| crystal | space group | functional | result |
|---|---|---|---|
| monoclinic Li3PaZr2S6 | C2/m | r2SCAN meta-GGA | DOS at E_F with SOC 0.35 per eV per atom |
| monoclinic HfZr3Si4 | Pm | r2SCAN meta-GGA | DOS at E_F with SOC 0.21 per eV per atom; E_coh with spin-orbit coupling 6.12 eV atom⁻¹ |
| orthorhombic Ta3Ru4 | Pnma | r2SCAN meta-GGA | DOS at E_F with SOC 0.52 per eV per atom; E_coh with spin-orbit coupling 7.12 eV atom⁻¹ |
| Mn2Co2IrPdAl2 | P-4m2 | r2SCAN meta-GGA | DOS at E_F with SOC 0.28 per eV per atom |